H atom adsorbed on Mo(110) at a C precoverage of 9.1 nm⁻², cell cross-section 1.75 nm^2 | rev-vdW-DF2 (remark: the surface itself rearranges; the layer rearranges into a lower form than its reference; may include a further rebuilding of the surface) | shortest bond from adsorbate H to surface Mo: 1.91 Å